First-principles data

We ran HSE06 on r2SCAN geometries on the metal atom (of those within 4 Å) whose 1s level changes most at an O vacancy (charge +2) in amorphous In-Ga mixed oxide with a molar In-to-Ga ratio of 1:2 (remark: such values missed their lab check, which had only other elements; a learned potential made the glass; some sites include a lasting rearrangement of the glass) and found that its mean magnitude of the ¹¹⁵In quadrupolar coupling constant C_Q over 16 sites where that atom is In is 293 MHz, its ¹¹⁵In C_Q magnitude (min. of 16 In sites) is 132 MHz, its ¹¹⁵In quadrupole coupling e²qQ/h (C_Q), largest magnitude among 16 sites occupied by In is 450 MHz and its SD (1σ) of abs(C_Q) for ¹¹⁵In over 16 In sites is 92 MHz.
We ran r2SCAN on the nearest metal to an H on metal at an O vacancy holding two H (charge 0) in amorphous In-Zn mixed oxide with a molar In-to-Zn ratio of 2:1 (remark: such values missed their lab check, which had only other elements; a learned potential made the glass; some sites aren't minima in HSE06; some sites include a lasting rearrangement of the glass) and found that its mean magnitude of the ¹¹⁵In quadrupolar coupling constant C_Q over 12 sites where that atom is In is 240 MHz, its ¹¹⁵In C_Q magnitude (min. of 12 In sites) is 65 MHz, its ¹¹⁵In quadrupole coupling e²qQ/h (C_Q), largest magnitude among 12 sites occupied by In is 396 MHz, its SD (1σ) of abs(C_Q) for ¹¹⁵In over 12 In sites is 100 MHz, its size of the quadrupole coupling C_Q of ¹¹⁵In, mean over the 6 sites where it's bonded to 4 O and 1 H is 207 MHz and its size of the quadrupole coupling C_Q of ¹¹⁵In, mean over the 5 sites where it's bonded to 5 O and 1 H is 307 MHz.
We ran LAK on r2SCAN geometries on a metal with a share of the trapped electrons at an O vacancy (charge 0) in a-In–Ga–Zn–O with cation ratio In:Ga:Zn = 1:1:4 (remark: such values missed their lab check, which had only other elements; a learned potential made the glass; some sites may ionize in a larger cell) and found that its mean magnitude of the ¹¹⁵In quadrupolar coupling constant C_Q over 8 sites where that atom is In is 223 MHz, its ¹¹⁵In C_Q magnitude (min. of 8 In sites) is 111 MHz, its ¹¹⁵In quadrupole coupling e²qQ/h (C_Q), largest magnitude among 8 sites occupied by In is 378 MHz and its SD (1σ) of abs(C_Q) for ¹¹⁵In over 8 In sites is 87 MHz.